{"formula": "Hf₃ScP₂", "sg": "P4̄m2", "xc": "HSE06 hybrid DFT", "remark": "doubtful: it includes the strain energy of another functional's geometry", "formation energy from the elements [eV per atom]": -0.94}